DFT results

Crystal	Space group	Theory	Plasma frequency [eV]	Rms Fermi velocity [×10⁵ m/s]	Resistivity times mean free path [×10⁻¹⁶ Ω m²]	Lowest plasma frequency [eV]	Highest plasma frequency [eV]	Resistivity times mean free path along best axis [×10⁻¹⁶ Ω m²]
tetragonal YScPt₆	P4/mmm	r2SCAN	4.49	4.06	11.2	4.05	4.69	10.5